Simulation summary

Crystal; Space group; System; Functional; Remark; A_iso(¹⁸¹Ta) [MHz]
polar orthorhombic HfO₂; Pca2₁; Mg-Ta pair (Mg_Hf–Ta_Hf), charge 0, spin 1/2, about C1 symmetry, nucleus: Ta with 7 O at 1.86 to 2.22 Å, part of the defect, 3.49 Å from the atom with the most spin; HSE06 hybrid DFT; "transition-metal guests' couplings missed their lab check; this charge is never the stable one; the PAW potential made test molecules' isotropic parts too large; the electron may be partly the host's own; the isotropic part lacks core polarization; in a test radical the isotropic part was over 25% off the all-electron value"; -0.73
monoclinic ZrO₂; P2₁/c; Ta-vacancy pair (Ta_Zr–V_O), charge 0, spin 1/2, on the O site with 4 Zr at a mean 2.21 Å, about C1 symmetry, nucleus: Ta with 6 O at 2.03 to 2.22 Å, part of the defect and with the most spin; HSE06 hybrid DFT; "transition-metal guests' couplings missed their lab check; much of the isotropic part may be the PAW potential's error; the PAW potential made test molecules' isotropic parts too large; the orbital term is left out, and may be large; the isotropic part lacks core polarization; in a test radical the isotropic part was over 25% off the all-electron value"; -246